Compound, Space group, System, Functional, Remark, Result, experiment
K2AgTaS4, Fddd, -, GGA-PBE, doubtful, conduction-band effective mass 1.54 m₀, -
orthorhombic KScHf2O6, Amm2, -, DFT-LDA, doubtful, conduction-band effective mass 1.86 m₀, -
orthorhombic PtCuGe2, Pnnm, -, SevenNet-l3i5 (machine-learned potential), -, ΔH_f -0.25 eV atom⁻¹, -
hexagonal tungstic oxide, P6/mmm, +2% [1-100] uniaxial strain, GGA-PBEsol, -, conduction-band effective mass 0.25 m₀, "unstrained WO3 (P21/c): electron mass = 0.9 m_e (298 K, approximate value)"
tetragonal Ba2ZrTiO6, P4/mmm, -, GGA-PBE, -, V/N 14.1 Å3/atom, -
tetragonal LiBiZr2O6, P4/mmm, -, SevenNet-0 (machine-learned potential), -, ΔH_f -2.41 eV atom⁻¹, -
WMoN2, P-3m1, +2.25% shear strain between [0001] and [1-100], GGA-PBE, -, mean density of states in a window of roughly ±0.2 eV centred on E_F 0.456 states/eV per atom; avg. Fermi velocity v_F 7.124 10⁵ m/s; elastic strain energy 4.455 meV per atom; shearing stress 6.196 GPa, -
GaB2N2Sb, P3m1, -, GGA-PBEsol, -, D_calc 5.731 g/cm³; nearest-neighbor distance averaged over all atoms 1.816 angstrom; lattice constant a 3.181 angstrom; lattice parameter c 7.971 angstrom; average distance from the Sb site to its 4 nearest neighbors 2.184 angstrom, -